First-principles data

## monoclinic ordered Lu2Si1.5Ge0.5O7 (space group Pm)
r2SCAN results
mean distance from the Lu site to its 7 nearest neighbours: 2.304 Å

## monoclinic Lu2AuZn (space group Pm)
r2SCAN results
mean distance from the Lu site to its 7 nearest neighbours: 2.975 Å